crystal & space group & theory & formation energy per atom [eV atom⁻¹] \\
\hline
GdHIBr & P63mc & r²SCAN+rVV10 & -1.6 \\